DFT results

α-cristobalite SiO2(101) surface with 4.9 single silanol groups per nm², band of the rock of CH3 bonded to N (mixed with the antisymmetric N-C stretch of CH3 bonded to N; the 3rd highest in wavenumber of 3 such; 6 modes per cell) at the reacting site after the step Ge-O-H* + Hf(NMe2)4 → Ge-O-Hf(NMe2)3* + HNMe2 (earlier: GeCl4 binds at O-H and loses Cl as HCl, then H2O replaces the grafted group's Cl with OH, releasing HCl (three times)), cell covering 1.6 square nanometres; rev-vdW-DF2 (remark: not checked against measurements; the product may have lower forms); infrared intensity per cell for polarization perpendicular to the surface 3.9 km/mol
monoclinic HfO2 [P21/c], Mg on Hf's site next to Nb on Hf's site, charge -2, spin 1/2, about C1 symmetry, nucleus: Nb with 7 O at 1.92 to 2.31 Å, part of the defect and with the most spin; hybrid DFT (HSE06); atomic spin population (Voronoi partitioning) 0.774 electrons; s-orbital spin population in the atom's PAW sphere 0.006 electrons; p-projected spin magnetization within the atom's PAW sphere 0.007 electrons; atomic d spin population ρd (PAW sphere) 0.755 electrons